First-principles data

crystal	symmetry	system	method	result
LaAuZn2Ge	I4mm	Ag substituting for Au, 1 in 5	PET-OMat-S (machine-learned potential)	substitution energy E$_{sub}$ 0.8 eV
rock-salt PbTe	-	$\mathrm{Ti_{Pb}}$ defect, 1 in 16	r2SCAN+rVV10	net spin magnetic moment per cell 1.991 μB; largest single-site spin moment (m$_{max}$) 1.788 μB
RuCoNi$_2$	#187	$\mathrm{Cu_{Ru}}$ defect, 25% Cu	DFT-PBEsol	DOS within ~0.4 eV of E$_F$ 1.300 states/eV per atom; spin polarization near the Fermi level -37.88 %; net spin magnetic moment per cell 11.88 μB; largest single-site spin moment (m$_{max}$) 1.775 μB
PtPdCu$_2$	#225	(110) surface, 10.5 Å film	DFT-PBEsol	E$_{surf}$ 1.8 J/m²